Computed values

When an additional hafnium atom in the amorphous TiSi matrix (largest-void insertion with ionic relaxation, mean of the per-site values) is calculated with r²SCAN (remark: this method missed its lab check; a learned potential made the glass; single hops understate the barrier to diffusion), the energy barrier of the most facile single hop is 2.07 eV and the E<sub>sol</sub> at the saddle point of the easiest hop, referenced to bulk Hf is 1.82 eV.